DFT results

When Cs2LiRhF6 (space group #225) is calculated with LDA (remark: without LO-TO splitting), the highest optical phonon frequency at Γ is 501 cm⁻¹.
When Pd3Sn (space group #225) is calculated with LDA, the enthalpy of formation is -0.48 eV atom⁻¹.
We ran SevenNet-l3i5 (machine-learned potential) on Cd2GeO4 (space group #55) and found that its B0 is 152 GPa.
We ran LDA on MgSc2Fe (space group #123) (-1% biaxial strain in the (001) plane) and found that its average DOS within approximately ±0.2 eV of the Fermi level is 0.507 states/eV per atom, its total energy per atom referenced to zero strain is 1.372 meV/atom and its average in-plane stress (σxx + σyy)/2 (tensile > 0) is -1.131 GPa.
When Hf2TaWC4 (space group #12) is calculated with SevenNet-0 (machine-learned potential), the shear modulus (VRH average) is 109.4 GPa, the aggregate Young's modulus Y (VRH) is 291.5 GPa, the Voigt-Reuss-Hill Poisson ratio ν_VRH is 0.333, the isotropic aggregate VP is 5.630 km/s, the transverse wave speed cT in a polycrystalline solid is 2.820 km/s and the Debye temperature from elastic constants is 415.8 K.
We ran r2SCAN on AgAu3Sb (space group C2/c) and found that its lowest Γ-point phonon frequency excluding acoustic modes (imaginary reported as negative) is 13.54 cm⁻¹.
When Pt8Sn (space group #139) is calculated with v2-sregTM, the average DOS within approximately ±0.2 eV of the Fermi level is 0.994 states/eV per atom.
When Rb3RhH6 (space group Fm-3m) (at 1.5 GPa) is calculated with LMBJ, the electron band mass is 0.72 m₀.